Calculated properties

crystal & symmetry & case & theory & remark & result \\
\hline
211 MAX phase Nb2AlC & - & Ni on the Al site, substituted fraction x = 1/8 & optB88-vdW & - & density of states within about 0.4 eV of the Fermi level 0.465 states/eV per atom \\
Cu2HfBr6 & No. 148 & neutral vacant Hf site, calculated in a cell of 36 atoms & r2SCAN+D3(BJ) & - & mean outward shift of the defect site's first shell of neighbours 0.079 Å; largest shift of a host atom 1.210 Å \\
YScCS & No. 186 & - & DFT-PBEsol & - & volume 16.7 Å³/atom \\
PbBiO2Cl & Cmcm & (110) surface, 5.1 Å film & LAK & doubtful: it includes the strain energy of another functional's geometry & surface energy 0.49 J/m2 \\
BaSrSi & No. 216 & (110) face, 13.6 Å thick & MS-B86bl & - & calculated band gap 0.24 eV \\
Sc3Se & No. 62 & neutral vacant Se site, Se-rich limit, 32-atom supercell & SCAN+rVV10 & doubtful: it includes the strain energy of another functional's geometry & formation energy 4.50 eV \\
Ag2Zn2TeO6 & No. 12 & (010) face, 9.2 Å thick & N12-SX & - & calculated smallest direct gap 2.412 eV \\
TaMo15 & No. 221 & neutral H interstitial, calculated in a cell of 32 atoms & vdW-DF2 & - & density of states within about 0.4 eV of the Fermi level 0.641 states/eV per atom \\